First-principles data

Sr16V12O39 [P1] | r²SCAN (remark: the magnetic order is undecided) | maximum on-site magnetic moment: 1.09 μ_B | spontaneous magnetization: 0.01 T | energy gain of the FM state over the most stable alternative spin configuration: -10 meV per magnetic atom
orthorhombic UMoC2 (102) [Pnma] | r²SCAN | specific surface energy: 2.40 J m-2
Li4TaNb3O12 [R3] | r2SCAN+rVV10 | formation energy from the elements: -2.87 eV/atom
orthorhombic Y2(SeO4)3 [Pbcn] | HSE06 | calculated lowest direct bandgap: 6.44 eV | mass density: 3.24 g/cm³ | E_compound − E_competing phases: -66 meV/atom